formula  symmetry  functional  bulk modulus K [GPa]
Ba2CrSnO6  I4/mmm  r2SCAN+U  164
tricalcium borate (Ca3(BO3)2)  #2  r2SCAN  91